Calculated properties

According to PBEsol, Na2MgIrO4 (space group P2/m) has a N(E) within ~0.4 eV of EF of 0.452 states/eV per atom, a spin polarisation near the Fermi level of -21.20 % and a largest on-site spin moment of 0.329 μ_B.